First-principles data

Calculations on an α-O<sub>4</sub>TeV(001) slab (12.1 Å thick layer) with optPBE-vdW yield an EA of 4.47 eV.
Calculations on the (11-20) rhombohedral La2FeSnO6 surface in R-3 (11.6 Å thick) with r²SCAN (remark: not the ground state) yield an EA of 3.58 eV.
With LDA, we obtain for the (010) surface of Sn2Se3 in Pnma (6.0 Å film) (remark: doubtful: the cells may differ in a second way, such as a distortion that only some of them made, so their differences needn't come from the stated change) an EA of 4.60 eV.
With SG4, we obtain for a monoclinic barium strontium oxide BaSr<sub>5</sub>O<sub>6</sub>(010) slab in C2/m (11.0 Å thick layer) an EA of 1.15 eV.
Calculations on the (11-20) surface of Li4SrAs2 in R-3m (10.9 Å film) with GGA-PBEsol yield an EA of 2.95 eV.
Calculations on a rhombohedral cesium thallium oxide CsTlO<sub>2</sub>(11-20) slab in R-3m (3.5 Å thick layer) with revTPSS yield an EA of 2.09 eV.
With r²SCAN+rVV10, we obtain for a nanosheet of trigonal silver hafnium chloride Ag<sub>2</sub>HfCl<sub>6</sub> in P-31m (4 layers thick) an EA of 4.11 eV.
Calculations on a monoclinic Si(001) slab in C2/m (hydrogen-terminated film, 12.5 Å thick) with GGA-PBEsol yield an EA of 3.87 eV.
Calculations on a cubic francium iron fluoride Fr<sub>3</sub>FeF<sub>6</sub>(110) slab in Fm-3m (6.8 Å thick layer) with GGA-PBEsol yield an EA of 3.14 eV.
Calculations on a cubic cesium titanium fluoride Cs<sub>2</sub>TiF<sub>6</sub>(110) slab in Fm-3m (9.5 Å thick layer) with HSE yield an EA of 2.62 eV.
With r²SCAN, we obtain for the (010) surface of Ga3NPAs in Imm2 (7.4 Å film) an EA of 4.52 eV.
Calculations on the (100) surface of Al2BAs3 in I-4m2 (3.8 Å film) with SCAN+rVV10 yield an EA of 3.85 eV.
With GGA-PBEsol, we obtain for a tetragonal CdN<sub>2</sub>Si(110) slab in I-42d (6.7 Å thick layer) an EA of 4.21 eV.
With r²SCAN, we obtain for an orthorhombic As<sub>2</sub>In<sub>5</sub>N<sub>2</sub>P(100) slab in Imm2 (5.9 Å thick layer) an EA of 4.34 eV.
Calculations on a nanosheet of rhombohedral Bi<sub>2</sub>GeSe<sub>4</sub> in R3m (1 monolayer) with r²SCAN+rVV10 (remark: doubtful) yield an EA of 4.76 eV.
With r²SCAN, we obtain for a scheelite-type F<sub>4</sub>SrZn(001) slab (11.6 Å thick layer) an EA of 2.65 eV.
Calculations on a rhombohedral barium bismuth iodide Ba<sub>2</sub>BiI(11-20) slab in R-3m (12.6 Å thick layer) with HISS yield an EA of 2.34 eV.
Calculations on a tetragonal cesium strontium chloride CsSrCl<sub>3</sub>(100) slab in P4/mbm (15.5 Å thick layer) with HSE12s yield an EA of 1.84 eV.
With rev-vdW-DF2, we obtain for a sheet of In3Ga3Se4Te2 in Cm (1 layer) (remark: doubtful) an EA of 4.45 eV.
With r²SCAN, we obtain for a sheet of WTe2 an EA of 3.74 eV.
Calculations on a freestanding sheet of rhombohedral HfTiSnS6 in R3 (2 monolayers) with HSE06+D3(BJ) (remark: doubtful: the cells may differ in a second way, such as a distortion that only some of them made, so their differences needn't come from the stated change) yield an EA of 5.82 eV.
With r²SCAN+rVV10, we obtain for the (10-10) surface of Ca2MgS3 in P-3m1 (10.1 Å film) an EA of 3.17 eV.
Calculations on a tetragonal AsO<sub>5</sub>Ta(100) slab in P4/n (16.6 Å thick layer) with r²SCAN+D3(BJ) yield an EA of 5.07 eV.
With HISS+SOC, we obtain for a sheet of ZrSnS3Se in Pmn21 (5 layers) (remark: doubtful) an EA of 6.05 eV.
Calculations on the (001) surface of ZnSiO3 in Pnma (9.6 Å film) with r²SCAN yield an EA of 3.78 eV.
With HISS, we obtain for an orthorhombic ordered Sc<sub>0.5</sub>In<sub>0.5</sub>N(010) slab in Pmc2<sub>1</sub> (12.2 Å thick layer) an EA of 3.36 eV.
Calculations on an orthorhombic strontium tin oxide SrSnO<sub>3</sub>(110) slab in Cmcm (6.1 Å thick layer) with AM05 yield an EA of 3.18 eV.
Calculations on a monoclinic lead zirconium oxide PbZrO<sub>3</sub>(100) slab in P2<sub>1</sub>/c (13.9 Å thick layer) with r²SCAN yield an EA of 2.10 eV.
With MGGAC, we obtain for a tetragonal Cl<sub>2</sub>Cs<sub>2</sub>F<sub>4</sub>Pt(100) slab in I4/mmm (10.4 Å thick layer) an EA of 4.45 eV.
Calculations on a rhombohedral Ca<sub>2</sub>LuO<sub>6</sub>Sb(11-20) slab in R-3 (8.6 Å thick layer) with PBEsol+D3 yield an EA of 3.34 eV.
With SG4, we obtain for a triclinic lithium chloride LiCl<sub>2</sub>(100) slab in P-1 (10.5 Å thick layer) an EA of 4.16 eV.
With r²SCAN+rVV10, we obtain for a tetragonal ordered Hg<sub>0.5</sub>Zn<sub>0.5</sub>Te(110) slab in I-42d (11.1 Å thick layer) an EA of 3.91 eV.